{"formula": "non-crystalline InGaZnO₄ formed by cooling at 270 kelvin per picosecond", "case": "In atom (with a share of the trapped electrons; neighbours O at 2.06, 2.15 and 2.23 Å; nearest metal Ga at 2.57 Å; 3.79 Å from the defect) at interstitial H (charge -1; as a hydroxyl; nearest metals Zn at 2.6 Å, Zn at 2.7 Å, Zn at 2.8 Å, In at 2.9 Å and In at 3.3 Å)", "xc": "HSE06 on r2SCAN geometries", "remark": "such values missed their lab check, which had only other elements; a learned potential made the glass; metals trap two of the electrons, and in HSE06 such forms are almost never as stable as charge +1; includes a lasting rearrangement of the glass", "quadrupole coupling C_Q of ¹¹⁵In [MHz]": -375, "field-gradient asymmetry η": 0.33}